Compound, Space group, System, Method, Remark, log10 of the vacancy-to-host-atom ratio at which half of the boron is trapped at 100 °C, log10 of the vacancy-to-host-atom ratio at which half of the boron is trapped at 400 °C, log10 of the vacancy-to-host-atom ratio at which half of the boron is trapped at 800 °C
Al3 Ru2, "I4/mmm, #139", "boron trapped by the aluminum vacancy, the lowest of the inequivalent Al sites", DFT-r2SCAN, not checked against measurements, -40.5, -22.8, -14.6